Compound; Space group; System; Theory; Remark; E_surf [J/m2]; measured
Pd2BiSb; P-6m2; (11-20) surface, 4.2 Å film; PBE; -; 0.5; -
TiGeSi; F222; (110) surface, 4.3 Å film; PBE; -; 1.6; -
ZrTiO4; Pmn21; (100) surface, 3.9 Å film; PBEsol; -; 0.4; -
(1 1 0)-oriented zinc-blende mercury(II) sulfide surface; -; d_slab = 18.7 Å; PBE+D3; doubtful: it includes the strain energy of another functional's geometry; 0.4; -
Al2Ni; P-3m1; (11-20) surface, 7.0 Å film; PBE; -; 1.4; -
(1 1 0)-oriented alpha-calcium metal surface; -; d_slab = 9.6 Å; PBE; doubtful: it includes the strain energy of another functional's geometry; 0.6; -
(1 0 0)-oriented ordered GaP₀.₄As₀.₆ surface; Imm2, no. 44; d_slab = 7.9 Å; PBEsol; -; 0.8; -
(0 0 1)-oriented elemental magnesium surface; Fm3̄m, no. 225; d_slab = 20.3 Å; PBEsol; doubtful: it includes the strain energy of another functional's geometry; 0.8; Mg (P63/mmc): mean surface energy 0.79 J/m²
(0 0 1)-oriented ZrSi2-type hafnium digermanide surface; -; d_slab = 7.5 Å; PBEsol; -; 1.4; -
(0 0 1)-oriented fcc nickel surface; -; d_slab = 5.3 Å; MACE-MPA-0 (machine-learned potential); -; 2.6; Ni (Fm-3m): mean surface energy 2.28 J/m² (solid-vapor surface)
tetrataenite (NiFe); -; (1 1 0) facet, d_slab = 10.5 Å; PW91; doubtful: it includes the strain energy of another functional's geometry; 2.5; -
(0 1 0)-oriented Pb₄SnS₃Te₂ surface; I4mm, no. 107; d_slab = 9.3 Å; PBE; -; 0.1; -
(0 1 0)-oriented Ta₄V surface; Fmmm, no. 69; d_slab = 9.2 Å; PBE; doubtful: it includes the strain energy of another functional's geometry; 2.5; -
Al5GaSb6; Cm; (010) surface, 6.6 Å film; PBE; -; 0.6; -
(112̄0)-oriented Zn₃SeTe₂ surface; P3m1, no. 156; d_slab = 4.2 Å; PBEsol; -; 0.3; -
(112̄0)-oriented Ca₂PI surface; R3̄m, no. 166; d_slab = 4.3 Å; PBE; -; 0.6; -
(1 1 0)-oriented double perovskite Cs₂AgInF₆ surface; -; d_slab = 6.4 Å; PET-OMAD-S (machine-learned potential); -; 0.3; -
(0 0 1)-oriented WGeSi surface; Cmcm, no. 63; d_slab = 4.6 Å; r²SCAN; doubtful: it includes the strain energy of another functional's geometry; 2.0; -
(1 0 0)-oriented ordered GaP₀.₅Sb₀.₅ surface; Pmn2₁, no. 31; d_slab = 6.2 Å; PBE+D3(BJ); doubtful: it includes the strain energy of another functional's geometry; 0.7; -
(0001)-oriented Tl₃Pb surface; P6₃/mmc, no. 194; d_slab = 11.2 Å; PET-OMAD-S (machine-learned potential); -; 0.3; -
(0 1 0)-oriented InAl₂PAs₂ surface; Cm, no. 8; d_slab = 4.1 Å; PBEsol; -; 0.6; -
(101̄0)-oriented alpha-nickel sulphide surface; P6₃/mmc, no. 194; d_slab = 11.9 Å; SevenNet-0 (machine-learned potential); -; 0.1; -
(112̄0)-oriented CoPd surface; P6̄m2, no. 187; d_slab = 7.9 Å; MACE-MPA-0 (machine-learned potential); -; 1.6; -
Al2O3; R3m; (11-20) surface, 9.1 Å film; PBEsol; -; 1.6; Al2O3 (phase not stated): mean surface energy 0.905 J/m² (face)
(0 1 0)-oriented TiTaSi₂ surface; Immm, no. 71; d_slab = 9.1 Å; MACE-MPA-0 (machine-learned potential); -; 1.3; -
CaZn2As2; P-3m1; (11-20) surface, 4.2 Å film; PBE; -; 0.6; -
(1 1 0)-oriented PtNiSi₂ surface; P4mm, no. 99; d_slab = 6.9 Å; LDA; -; 1.0; -
(0 1 0)-oriented HfTa₂NbO₈ surface; Imm2, no. 44; d_slab = 10.5 Å; PBE; -; 0.8; -
(101̄0)-oriented Mg₃SSe₂ surface; P3̄m1, no. 164; d_slab = 6.6 Å; PET-OMat-S+D3(BJ) (machine-learned potential); -; 1.3; -
(1 0 0)-oriented YRu₂P₂ surface; I4/mmm, no. 139; d_slab = 10.0 Å; MACE-MPA-0 (machine-learned potential); -; 1.7; -
(0001)-oriented corundum-type diindium trioxide surface; R3̄c, no. 167; d_slab = 9.7 Å; PBE; doubtful: it includes the strain energy of another functional's geometry; 1.3; -
(1 1 0)-oriented CoNiSi₄ surface; I4₁/amd, no. 141; d_slab = 3.8 Å; r²SCAN; doubtful: it includes the strain energy of another functional's geometry; 1.7; -